Simulation summary

Compound, Space group, Case, Method, Remark, Result
AuMgCuZn, "F-43m, No. 216", -, DFT-PBEsol, -, lowest optical phonon at the zone centre (negative if imaginary) 132.5 cm⁻¹
CaAgSeCl, "R-3m, No. 166", -, r2SCAN+D3(BJ), -, lowest optical phonon at the zone centre (negative if imaginary) 49.89 cm⁻¹
RhIn2, Fm-3m, -, DFT-PBEsol, -, lowest optical phonon at the zone centre (negative if imaginary) 144.2 cm⁻¹
Ca4PbO5, "I4, No. 79", on the lattice of Sr4PbO5, DFT-PBEsol, -, lowest optical phonon at the zone centre (negative if imaginary) 34.23 cm⁻¹
CdNi2Ga, "P4/mmm, No. 123", -, DFT-HSE06, -, lowest optical phonon at the zone centre (negative if imaginary) 106.0 cm⁻¹
Zr2V3Cr, R-3m, -, MACE-MPA-0 (machine-learned potential), doubtful: it relaxed to a cell whose proportions differ from the given one's by over 8%, lowest optical phonon at the zone centre (negative if imaginary) 121.8 cm⁻¹
MgCu2SiS4, "I-42m, No. 121", +1.5% biaxial strain in the (001) plane, r2SCAN+D3(BJ), -, lowest optical phonon at the zone centre (negative if imaginary) 87.96 cm⁻¹; mean electronic relative permittivity 6.077; long-wavelength refractive index (mean over directions) 2.465; birefringence (extraordinary less ordinary index) 0.053
RhNiAl2, "Cmmm, No. 65", -, MACE-MPA-0 (machine-learned potential), -, lowest optical phonon at the zone centre (negative if imaginary) 138.4 cm⁻¹
Mg4SSeTe2, Cm, -, DFT-r2SCAN, -, lowest optical phonon at the zone centre (negative if imaginary) 51.94 cm⁻¹
Ti2MoSi, "P4_2/mmc, No. 131", -, DFT-PBEsol, -, lowest optical phonon at the zone centre (negative if imaginary) 133.8 cm⁻¹
L1₂-ordered Pt3Ag, -, "+2.4% biaxial strain in the (001) plane, other dimensions held", DFT-r2SCAN, -, lowest optical phonon at the zone centre (negative if imaginary) 100.5 cm⁻¹
K3SeO4H, "P-43m, No. 215", -, DFT-PBEsol, -, lowest optical phonon at the zone centre (negative if imaginary) 70.48 cm⁻¹; mean electronic relative permittivity 2.594; long-wavelength refractive index (mean over directions) 1.611; birefringence (extraordinary less ordinary index) 0.000
BaSrCu, I4mm, -, DFT-PBEsol, -, lowest optical phonon at the zone centre (negative if imaginary) 58.31 cm⁻¹; resistivity from phonons at 300 K (in the basal plane) 45.69 μΩ cm; resistivity from phonons at 300 K (along c) 47.94 μΩ cm; electron-phonon coupling constant λ 0.448; electrons' mean free path at 300 K 4.173 nm
Ag4Al, "Immm, No. 71", -, EAM (force field), -, lowest optical phonon at the zone centre (negative if imaginary) 52.51 cm⁻¹
wurtzite boron phosphide, -, +0.8% uniaxial strain along [11-20], PET-OMat-S (machine-learned potential), -, lowest optical phonon at the zone centre (negative if imaginary) 213.5 cm⁻¹
ordered Ge0.5Sn0.5S2, "I-4, No. 82", -, PET-MAD-S 1.6 (machine-learned potential), -, lowest optical phonon at the zone centre (negative if imaginary) 88.70 cm⁻¹
ordered In0.75Ga0.25Se0.5S0.5, "Cm, No. 8", -, rVV10, -, lowest optical phonon at the zone centre (negative if imaginary) 37.89 cm⁻¹
AgGaCl3Br, P1, +2% uniaxial strain along [100], DFT-HSE06, -, lowest optical phonon at the zone centre (negative if imaginary) 23.98 cm⁻¹
Zr2AlN, R-3m, -, DFT-PBEsol, -, lowest optical phonon at the zone centre (negative if imaginary) 143.1 cm⁻¹
Ni3GaSi2, "P6/mmm, No. 191", -, MACE-MPA-0 (machine-learned potential), -, lowest optical phonon at the zone centre (negative if imaginary) 99.88 cm⁻¹
ordered BaSe0.25Te0.75, "Cmmm, No. 65", -, DFT-PBEsol, -, lowest optical phonon at the zone centre (negative if imaginary) 42.68 cm⁻¹
In2MnCdF6, "Fm-3m, No. 225", on the lattice of In2MnZnF6, DFT-r2SCAN, -, lowest optical phonon at the zone centre (negative if imaginary) -97.20 cm⁻¹
YVOSe2, C2/m, -, DFT-r2SCAN, -, lowest optical phonon at the zone centre (negative if imaginary) 75.25 cm⁻¹
ordered Ga0.5Al0.5P, "P2_1/m, No. 11", -, DFT-PBEsol, -, lowest optical phonon at the zone centre (negative if imaginary) 66.71 cm⁻¹; mean lattice thermal conductivity at 300 K 33.27 W/(m K); mean lattice thermal conductivity at 300 K with a single isotope of each element 34.10 W/(m K)
NbTaW2Mo4, P4/mmm, -, PET-MAD-S 1.6 (machine-learned potential), -, lowest optical phonon at the zone centre (negative if imaginary) 107.6 cm⁻¹
ordered ZnS0.5Te0.5, "R3m, No. 160", +5.4% shear strain between [0001] and [1-100], DFT-PBEsol, -, lowest optical phonon at the zone centre (negative if imaginary) 33.50 cm⁻¹
TiMoTe4, "Pmmn, No. 59", on the lattice of ZrMoTe4, r2SCAN+rVV10, -, lowest optical phonon at the zone centre (negative if imaginary) 17.95 cm⁻¹
monoclinic Cu2SiS3, -, -1.5% biaxial strain in the (001) plane, DFT-PBEsol, -, lowest optical phonon at the zone centre (negative if imaginary) 69.49 cm⁻¹
TiRhCuGa, F-43m, "+2.4% biaxial strain in the (111) plane, other dimensions held", DFT-PBEsol, -, lowest optical phonon at the zone centre (negative if imaginary) 89.12 cm⁻¹
CuAuIn2, "P4/mmm, No. 123", at 10 GPa, DFT-HSE06, -, lowest optical phonon at the zone centre (negative if imaginary) 71.08 cm⁻¹
SrSnF6, R-3m, -, PBEsol+U, -, lowest optical phonon at the zone centre (negative if imaginary) -57.49 cm⁻¹; mean electronic relative permittivity 2.400; long-wavelength refractive index (mean over directions) 1.549; birefringence (extraordinary less ordinary index) 0.038
HfTiSe2Te2, P2/m, -1% uniaxial strain along [010], r2SCAN+D3(BJ), -, lowest optical phonon at the zone centre (negative if imaginary) -117.0 cm⁻¹